| compound | symmetry | case | functional | remark | result |
|---|---|---|---|---|---|
| AgAlTe<sub>2</sub> | P-4m2, no. 115 | temperature: 300 | Boltzmann equation in the hybrid HSE06 | - | HSE06 lattice thermal conductivity κ<sub>lat</sub> at 300 K, averaged over x, y and z 3.1 W/m·K; lattice contribution to the thermal conductivity at 300 K, minimized over direction (Boltzmann equation, HSE06 hybrid functional) 2.39 W/m·K; ratio of maximum to minimum directional lattice thermal conductivity at 300 K from the Boltzmann transport equation with HSE06 1.43; average phonon linewidth-to-frequency ratio at 300 K from the Boltzmann transport equation with HSE06 2.41 %; off-diagonal share of the lattice thermal conductivity at 300 K in an HSE06 BTE calculation 2.51 % |
| Sc7In3N2 | I4/mmm | temperature: 300 | Boltzmann equation in the hybrid HSE06 | without scattering by electrons; metallic, and in good metals electrons carry most of the heat; the lattice part leaves out scattering by electrons, so may be too high | HSE06 lattice thermal conductivity κ<sub>lat</sub> at 300 K, averaged over x, y and z 9.05 W/m·K; lattice contribution to the thermal conductivity at 300 K, minimized over direction (Boltzmann equation, HSE06 hybrid functional) 2.95 W/m·K; ratio of maximum to minimum directional lattice thermal conductivity at 300 K from the Boltzmann transport equation with HSE06 4.10 |
| FeIrO<sub>4</sub> | Cmmm, no. 65 | temperature: 300 | Boltzmann equation in the hybrid HSE06 | without scattering by spins | HSE06 lattice thermal conductivity κ<sub>lat</sub> at 300 K, averaged over x, y and z 28.39 W/m·K; lattice contribution to the thermal conductivity at 300 K, minimized over direction (Boltzmann equation, HSE06 hybrid functional) 15.37 W/m·K; ratio of maximum to minimum directional lattice thermal conductivity at 300 K from the Boltzmann transport equation with HSE06 3.05 |
| CuInAl<sub>4</sub>S<sub>8</sub> | F-43m, no. 216 | temperature: 300 | Boltzmann equation in the hybrid HSE06 | - | HSE06 lattice thermal conductivity κ<sub>lat</sub> at 300 K, averaged over x, y and z 6.73 W/m·K; lattice contribution to the thermal conductivity at 300 K, minimized over direction (Boltzmann equation, HSE06 hybrid functional) 6.73 W/m·K; ratio of maximum to minimum directional lattice thermal conductivity at 300 K from the Boltzmann transport equation with HSE06 1.00; average phonon linewidth-to-frequency ratio at 300 K from the Boltzmann transport equation with HSE06 2.00 %; off-diagonal share of the lattice thermal conductivity at 300 K in an HSE06 BTE calculation 6.13 % |
| CuCdAlTe<sub>3</sub> | C222, no. 21 | temperature: 300 | Boltzmann equation in the hybrid HSE06 | - | HSE06 lattice thermal conductivity κ<sub>lat</sub> at 300 K, averaged over x, y and z 4.4 W/m·K; lattice contribution to the thermal conductivity at 300 K, minimized over direction (Boltzmann equation, HSE06 hybrid functional) 3.82 W/m·K; ratio of maximum to minimum directional lattice thermal conductivity at 300 K from the Boltzmann transport equation with HSE06 1.24; average phonon linewidth-to-frequency ratio at 300 K from the Boltzmann transport equation with HSE06 1.30 %; off-diagonal share of the lattice thermal conductivity at 300 K in an HSE06 BTE calculation 3.00 % |
| Ag<sub>2</sub>CdSnTe<sub>3</sub>S | P1, no. 1 | temperature: 300 | Boltzmann equation in the hybrid HSE06 | - | HSE06 lattice thermal conductivity κ<sub>lat</sub> at 300 K, averaged over x, y and z 1 W/m·K; lattice contribution to the thermal conductivity at 300 K, minimized over direction (Boltzmann equation, HSE06 hybrid functional) 0.93 W/m·K; ratio of maximum to minimum directional lattice thermal conductivity at 300 K from the Boltzmann transport equation with HSE06 1.19; average phonon linewidth-to-frequency ratio at 300 K from the Boltzmann transport equation with HSE06 5.62 %; off-diagonal share of the lattice thermal conductivity at 300 K in an HSE06 BTE calculation 7.44 % |
| YS2 | P21/c | temperature: 300 | Boltzmann equation in the hybrid HSE06 | - | HSE06 lattice thermal conductivity κ<sub>lat</sub> at 300 K, averaged over x, y and z 2.86 W/m·K; lattice contribution to the thermal conductivity at 300 K, minimized over direction (Boltzmann equation, HSE06 hybrid functional) 2.69 W/m·K; ratio of maximum to minimum directional lattice thermal conductivity at 300 K from the Boltzmann transport equation with HSE06 1.13; HSE06 average phonon linewidth-to-frequency ratio at 300 K 1.8 %; off-diagonal share of the lattice thermal conductivity at 300 K in an HSE06 BTE calculation 7.84 % |
| MgHg<sub>4</sub>Te<sub>5</sub> | I-4, no. 82 | temperature: 300 | Boltzmann equation in the hybrid HSE06 | - | HSE06 lattice thermal conductivity κ<sub>lat</sub> at 300 K, averaged over x, y and z 1.08 W/m·K; lattice contribution to the thermal conductivity at 300 K, minimized over direction (Boltzmann equation, HSE06 hybrid functional) 1.03 W/m·K; ratio of maximum to minimum directional lattice thermal conductivity at 300 K from the Boltzmann transport equation with HSE06 1.07; average phonon linewidth-to-frequency ratio at 300 K from the Boltzmann transport equation with HSE06 6.38 %; off-diagonal share of the lattice thermal conductivity at 300 K in an HSE06 BTE calculation 8.05 % |